Within r2SCAN molecular dynamics, the recoil ejection of Cl from the surface of (111)-oriented Si slab terminated with one H per top atom and then given 7.8 Cl-for-H substitutions per nm² (outermost Cl atom with 1 Cl-Si bond to the surface, 4.972 eV recoil along the outward surface normal, 1.15 nm² cell, 0 K, single trajectory) is found to have a displacement of Cl along the outward surface normal after 10.26 fs of 0.51 Å, a displacement of Cl along the outward surface normal after 23.04 fs of 1.04 Å, a displacement of Cl along the outward surface normal after 39.4 fs of 1.57 Å, a displacement of Cl along the outward surface normal after 57.49 fs of 2.00 Å and a displacement of Cl along the outward surface normal after 85.31 fs of 2.52 Å.